* Mo_3 on α-cristobalite SiO2(101) with 4.9 F/nm², lowest-energy structure found, unreacted with the surface: DFT-PBEsol (remark: the same calculation in r2SCAN+rVV10 missed its lab check; rests on an intact structure that is metastable against reacting with the surface; the program warned about an electronic state; the flat form isn't level) cluster binding energy per atom vs. separated adatoms on the surface (positive = bound) 2.86 eV, ΔE for detaching one adatom to infinite separation on the surface 3.93 eV, energy per atom relative to the bulk metal 4.20 eV, binding energy per atom relative to free atoms (positive = bound) 2.92 eV
* Pt_6 cluster on 1L-WSe2, lowest-energy structure found, unreacted with the surface: r2SCAN+rVV10 (remark: this method missed its lab check) cluster binding energy per atom vs. separated adatoms on the surface (positive = bound) 1.32 eV, ΔE for detaching one adatom to infinite separation on the surface 2.04 eV, energy per atom relative to the bulk metal 2.12 eV, binding energy per atom relative to free atoms (positive = bound) 3.99 eV, reaction energy for dissociation into adsorbed fragments of 4 and 2 atoms 2.94 eV, reaction energy for dissociation into adsorbed fragments of 3 and 3 atoms 3.11 eV
* Al6 cluster on Mo(110), lowest-energy structure found, unreacted with the surface: DFT-PBEsol (remark: the same calculation in r2SCAN+rVV10 missed its lab check) cluster binding energy per atom vs. separated adatoms on the surface (positive = bound) 0.33 eV, ΔE for detaching one adatom to infinite separation on the surface 0.41 eV, energy per atom relative to the bulk metal -0.74 eV, binding energy per atom relative to free atoms (positive = bound) 4.55 eV, reaction energy for dissociation into adsorbed fragments of 4 and 2 atoms 0.41 eV, reaction energy for dissociation into adsorbed fragments of 3 and 3 atoms 0.56 eV
* a 4-atom W cluster on bare TiC(100), lowest form found, unreacted with the surface: r2SCAN+rVV10 (remark: this method missed its lab check) cluster binding energy per atom vs. separated adatoms on the surface (positive = bound) 1.21 eV, energy per atom relative to the bulk metal 2.12 eV, binding energy per atom relative to free atoms (positive = bound) 6.23 eV, reaction energy for dissociation into adsorbed fragments of 2 and 2 atoms 4.32 eV